Computed values

We ran GGA-PBE on CuBr (P63mc) (remark: doubtful: it includes the strain energy of another functional's geometry) and found that its energy relative to the Pa-3 structure is 6.87 meV/atom.